Ta<sub>6</sub>NbGe (space group I2<sub>1</sub>2<sub>1</sub>2<sub>1</sub>, no. 24) / DFT-r2SCAN / formation energy per atom: -0.16 eV atom⁻¹
PtSe (space group P4<sub>2</sub>/mmc, no. 131) / DFT-r2SCAN / formation energy per atom: -0.38 eV atom⁻¹
Hf<sub>2</sub>Re<sub>3</sub>N<sub>2</sub> (space group I4/mmm, no. 139) / DFT-r2SCAN / formation energy per atom: -1.05 eV atom⁻¹
yttrium disilicide (space group P4<sub>2</sub>/mmc, no. 131) / r²SCAN+rVV10 / formation energy per atom: -0.58 eV atom⁻¹